Computed values

Task: estimate the DFT-r2SCAN result for orthorhombic Ca₂Cu₅Zn₅ [Pmmm, no. 47].
Answer: absorption cross section per particle volume (C_abs/V) for a small sphere immersed in water, 400 to 700 nm 34 μm²/μm³ and absorption cross section per particle volume (C_abs/V) for a small sphere immersed in water, 700 to 1350 nm 2.0 μm²/μm³

Task: estimate the r²SCAN+U result for cubic Fr₂RbCeCl₆ [Fm3̄m, no. 225].
Answer: hull distance 27 meV atom⁻¹ and ρ 3.67 g/cm3

Task: estimate the DFT-r2SCAN result for tetragonal Y₄ScMg [P4/mmm, no. 123].
Answer: interband ε2 at 3 eV 8.8 and interband ε2 at 5 eV 4.4

Q: What does r²SCAN+rVV10 give for orthorhombic La₃AgN [Cmcm, no. 63]?
A: The reflectance at 450 nm is 39 %, the reflectance at 550 nm is 52 %, the reflectance at 633 nm is 58 % and the reflectance at 650 nm is 59 %.

Q: What does DFT-r2SCAN give for cubic AgPt₂S₄ [Fd3̄m, no. 227]?
A: The average QTAIM atomic volume of Ag is 22.2 Å^3, the average QTAIM atomic volume of Pt is 16.6 Å^3 and the average QTAIM atomic volume of S is 20.0 Å^3.

Task: estimate the DFT-r2SCAN result for orthorhombic Cs₃NdMo₃O₁₂ [Pnma, no. 62].
Answer: conduction-band density-of-states effective mass 7.3 m₀, effective density of states for electrons at T = 300 K 5e+20 cm^-3, gap to the next-higher conduction band 0.00 eV, effective mass of a hole (m*h) 17 m₀, effective hole mass for density of states calculations 10 m₀ and hole effective density of states (Nv) at 300 K 8.1e+20 cm^-3

Q: What does DFT-r2SCAN give for Sc5NiIn2 [Pbam]?
A: The net magnetization is 0.00 Bohr magnetons per atom.

Task: estimate the DFT-r2SCAN result for tetragonal Ti₄PdAg [P4/mmm, no. 123].
Answer: real part of the dielectric constant at a wavelength of 633 nm -0.83 and imaginary permittivity ε″ at 633 nm 31

Q: What does r²SCAN+rVV10 give for CsBiMgSe3 [P21/m]?
A: The theoretical band gap is 1.93 eV.

Task: estimate the DFT-r2SCAN result for cubic MgPdPtCu [F4̄3m, no. 216].
Answer: L* (CIELAB colour) 82, CIELAB red-green coordinate a* 0.00, yellowness (b*) 6 and C* value in CIELAB color space 6

Q: What does DFT-r2SCAN give for Cr3Si-type Nb₃Rh?
A: The absorption cross section per particle volume (C_abs/V) for a small sphere immersed in water, 400 to 700 nm is 9.2 μm²/μm³ and the absorption cross section per particle volume (C_abs/V) for a small sphere immersed in water, 700 to 1350 nm is 2.7 μm²/μm³.

Task: estimate the DFT-r2SCAN result for tetragonal FeNiRh₂ [I4̄m2, no. 119].
Answer: reflectance at 450 nm 67 %, reflectance at 550 nm 70 %, reflectance at 633 nm 71 % and reflectance at 650 nm 71 %